DFT results

With r2SCAN+rVV10, we obtain for the (100) face of Sr4SnSe5 [#79] (terminated by half a plane of SnSe over SrSe) a displacement of surface tin atoms away from the middle of the slab of -0.24 Å and a displacement of surface selenium atoms away from the middle of the slab of -0.03 Å.
With r²SCAN, we obtain for the (001) face of W2As3 [#12] (terminated by WAs over As) a displacement of surface arsenic atoms away from the middle of the slab of 0.15 Å and a displacement of surface tungsten atoms away from the middle of the slab of -0.22 Å.